Simulation summary

Calculations on IrNbPtW (Pmm2) with r2SCAN meta-GGA yield a DOS within ~0.2 eV of EF of 0.656 states/eV per atom and a ⟨vF⟩ of 4.593 10⁵ m/s.
Calculations on GaSbSe2Te (Pm) (+4.5% uniaxial strain along [100]) with PBE+D3(BJ) yield a computed band gap Eg of 0.00 eV.
With r2SCAN+D3(BJ), we obtain for germanium carbide (GeC) (P3m1) an atomic volume of 11.8 Å³/atom.
With PBE+U, we obtain for Ba2O6VZr (I4/mmm) an atomic volume of 13.9 Å³/atom.